Calculated properties

Crystal; System; Method; Remark; Result
amorphous SiO2 surface with an OH density of 4.1 nm⁻²; "tetrakis(dimethylamido)titanium adsorbed on a full inhibitor layer of bis(dimethylamino)dimethylsilane (bound by SiMe2(NMe2)2 + H* → SiC4H12N* + C2H7N; 2.1 per nm²), less one molecule per cell,, 1.45 nm² slab cell, gas phase at 10 Pa"; transition-state theory on ωB97M-V//r2SCAN+rVV10; "not checked against measurements; one patch of a glass that a learned potential made; the reference layer relaxed to a lower form; the slab has a lower form; with estimated vibrations"; log10 of the equilibrium fractional coverage by the intact molecule, ignoring reactions (250 °C) -7.6
amorphous InGaZnO4; "O atom (bonded to 3 In and 1 Ga; 2.42 Å from the defect) at interstitial H (charge -1; as H on metal; nearest metals In at 1.7 Å, Ga at 2.4 Å, In at 2.6 Å, In at 3.1 Å and In at 3.2 Å)"; DFT (r2SCAN); "not checked against measurements; a learned potential made the glass; usually not the lowest form at this charge; without the cell's charged background, about 0.2 eV higher per unit of positive charge; with the core hole its sign may differ"; "initial-state O 1s binding-energy shift (relative to its element's mean in the defect-free film) -0.12 eV; initial-state O 1s binding-energy shift (relative to the same atom without the defect) -0.13 eV"